First-principles data

Formula & Symmetry & Theory & Result \\
\hline
calcite-type AlBO3 & R-3c & DFT (r2SCAN) & crystal density 3.60 g cm⁻³; E_hull (compound itself excluded from the hull) 1 meV per atom; cohesive energy (E_coh) 6.62 eV per atom \\
WMn2 intermetallic & Fd-3m & DFT (PBE) & crystal density 13.10 g cm⁻³; E_hull (compound itself excluded from the hull) 24 meV per atom; cohesive energy (E_coh) 5.45 eV per atom; N(EF) 1.16 per eV per atom \\